Calculations on CsSrVO4 in P21/m with HSE06 yield a computed min. direct gap of 5.69 eV and a computed Eg^SOC of 5.67 eV.